First-principles data

Calculations on Hf2O6Th (Pbcn) with HSE06 (remark: without LO-TO splitting) yield an ω_max(Γ) of 772 cm⁻¹.
Calculations on Mg2Ta2Mo3Si2N10 (P3m1) with r2SCAN yield a volume of 10.3 Å³/atom.
With r2SCAN, we obtain for the Ni13Pd2(-111) surface (P-1) a surface energy σ of 2.10 J/m².
With the study of doping limits (r2SCAN+rVV10, against HSE06's band edges), we obtain for P2Sr2Zn (Cmc21) an n-type pinning energy below the CBM of 0.17 eV and a p-type doping limit above the VBM of -0.26 eV.
Calculations on SiTi2 (Pnma) with r2SCAN yield an E_f of -0.66 eV/atom.
Calculations on the (101) surface of Ir4CuB3 (I4/mcm) with PBEsol yield a surface energy σ of 1.45 J/m².
With r2SCAN, we obtain for GaH3Rb (P-1) a volume of 18.1 Å³/atom.
Calculations on AlBe6LiS16Zn8 (P1) with r2SCAN+rVV10 yield a net spin moment of 0.00 μB per atom.